First-principles data

When CrPd2 (Immm) is calculated with r2SCAN, the net spin moment is 0.00 μB per atom.

When monoclinic Ag3 Ga1 O8 Pd3 (C2/m) is calculated with r2SCAN, the net spin moment is 0.00 μB per atom.

When hexagonal In2 La1 Ni3 (P6̄2m) is calculated with r2SCAN, the net spin moment is 0.08 μB per atom.

We ran r2SCAN on orthorhombic Au1 S4 V2 (Imm2) and found that its net spin moment is 0.00 μB per atom.

We ran r2SCAN+rVV10 on monoclinic Cl1 Cu1 F4 (P2/c) and found that its net spin moment is 0.00 μB per atom.

We ran r2SCAN+U on Ra2MnThO6 (Fm-3m) and found that its net spin moment is 0.00 μB per atom.

We ran r2SCAN on monoclinic Cr5 Se8 Sn1 (Cm) and found that its net spin moment is 1.14 μB per atom.

We ran r2SCAN on tetragonal Ru5 Ta4 Zn1 (P4/mmm) and found that its net spin moment is 0.11 μB per atom.

When cubic Fe4 Ir1 Ti1 (F4̄3m) is calculated with r2SCAN, the net spin moment is 1.70 μB per atom.

We ran r2SCAN+rVV10 on NaAgNpSe3 (Cmcm) and found that its net spin moment is 0.00 μB per atom.

When triclinic Cr1 Mn1 O3 (P1̄) is calculated with r2SCAN+U, the net spin moment is 0.00 μB per atom.

When tetragonal As2 Ba1 Mn1 O2 Sr1 Zn2 (I4mm) is calculated with r2SCAN, the net spin moment is 0.00 μB per atom.